Calculated properties

- trigonal ordered Mg0.2Zn0.8S (space group P3m1, trigonal): Boltzmann equation in r2SCAN max/min LTC anisotropy at 300 K (DFT-r2SCAN + BTE) 1.76, r2SCAN BTE phonon thermal conductivity κph in the direction of poorest heat conduction at 300 K 13.04 W m⁻¹ K⁻¹, average phonon broadening relative to mode frequency at 300 K from the BTE with the r2SCAN functional 1.70 %, lattice thermal conductivity (κxx + κyy + κzz)/3 at 300 K in r2SCAN 19.6 W m⁻¹ K⁻¹
- CsCl2F (space group R3m), wavelength: 193: HSE06 birefringence Δn (λ = 193 nm, HSE06 bands) 1.105
- rhombohedral GaBiO3 (space group R3c, rhombohedral): GGA-PBEsol K0 122 GPa
- rhombohedral Ga3Ag (space group R-3m, rhombohedral), (10-17) surface: r²SCAN specific surface energy 0.6 J/m²
- cubic germanium monotelluride (space group P213, cubic): r²SCAN theoretical density 6.04 g cm⁻³, ΔE vs. competing phases 65 meV per atom, energy of cohesion 3.08 eV atom⁻¹ [experimental value: GeTe (R3m): cohesive energy = 589 kJ/mol (heats of formation); GeTe (rhombohedral, low-temperature, R3m): density = 6.2 g/cm³ (experimental density)]
- indium(III) nitride: HSE06 ΔHf 0.1 eV atom⁻¹ [experimental value: formation enthalpy = -4.2 kcal/mol (298 K)]
- monoclinic SnGa2ZnP4 (space group Pc, monoclinic): HSE06+D3 ΔHf -0.4 eV atom⁻¹
- 2H-NbLiS2, (0001) surface: r²SCAN specific surface energy 0.7 J/m²
- tetragonal Cu4SiS5 (space group I-4, tetragonal): r²SCAN minimum principal-axis plasma energy ħω_p,min 2.55 eV, second-highest principal plasma energy divided by the highest 0.90, solar absorptance αs (flat surface) 64 %, visible light transmission (VLT) at 200 nm film thickness 30 %, LSPR quality factor −ε′/ε″ (λ = 555 nm) 0.00, optical reflectance for 555 nm light 10 %
- Cu2HgSiSe4 (space group Pmn21): r²SCAN magnetic moment 0.0 Bohr magnetons per atom
- Li2CuAl (space group F-43m): r²SCAN magnetic moment 0.0 Bohr magnetons per atom
- rhombohedral In3Y3Ca2Te8 (space group R-3m, rhombohedral): r²SCAN theoretical density 5.27 g cm⁻³, ΔE vs. competing phases 33 meV per atom, energy of cohesion 3.95 eV atom⁻¹